## gaseous TaMe2⁻, triplet, anion of: dimethyltantalum
ωB97M-V//ωB97X-D3(BJ) results
remark: the singlet is spin-contaminated, so the true gap is probably about twice this; a ground state's spin is unsure
electronic energy of the singlet relative to the triplet: 0.32 eV